[HSE06 hybrid DFT] rhombohedral indium gallium zinc oxide (ZnInGaO4) (R3m), substitutional cobalt on the indium site (CoIn), ordered cell, neutral defect (remark: its small supercell probably lowers the symmetry): distance between Co and its 5 nearest O neighbours = 1.99 Å, force constant k of the Co–O stretch (5 nearest O atoms) = 2.6 eV/Å², d(Co–O) for the 6th nearest O atom = 2.00 Å, spring constant along the line from cobalt to the 6th closest oxygen atom = 2.4 eV/Å²